## bare (101)-oriented anatase TiO2 substrate, ordered monolayer of the alcohol C12H26O (R-OH → RO* + H*, R = dodecyl, H* on a surface anion), Γ = 3.45 molecules nm⁻², 2/cell
rev-vdW-DF2 results
remark: not checked against measurements; protons moved, so the layer isn't quite the equation's product
monolayer formation energy per molecule from the uncoated substrate and the vapor (negative values favorable): -1.87 eV
monolayer formation energy per unit area from the uncoated surface and the gas (negative if favourable): -6.5 eV/nm²

## β-Si3N4 in P63/m, vacancy of N, charge +3, on the N site with 3 Si at 1.73 Å, atom: N with 3 Si at 1.66 to 1.77 Å, 2.8 Å from the defect
r²SCAN ΔSCF results
remark: such values missed their lab check
N 1s core-level shift relative to the same site in the perfect crystal: 2.15 eV
N 1s binding energy minus its site-averaged value in the defect-free lattice: 2.25 eV
initial-state component of the nitrogen 1s XPS chemical shift, referenced to the same crystallographic site in the defect-free host: 2.26 eV
final-state contribution to the N 1s core-level shift relative to the same site in the perfect crystal: -0.11 eV

## β-ZrF4(-111), reaction Zr* + 4 F* + NH3(g) → Zr vacancy + ZrF4(NH3)(g) at a top Zr atom (originally bonded to 6 F), 1.80 nm² cell
rev-vdW-DF2//r²SCAN+rVV10 results
remark: not checked against measurements
net reaction energy per atom removed: 1.09 eV

## Sr–I pair (neutral atoms, isolated), for the lowest state found, signed by the polarity of the iodine end
scalar-relativistic r²SCAN results
dipole moment function μ(R) at R = 0.8 Å: -2.16 D
dipole moment function μ(R) at R = 0.9 Å: -2.20 D
dipole moment function μ(R) at R = 1 Å: -2.31 D
dipole moment function μ(R) at R = 1.1 Å: 0.46 D
dipole moment function μ(R) at R = 1.2 Å: -0.01 D
dipole moment function μ(R) at R = 1.3 Å: -0.44 D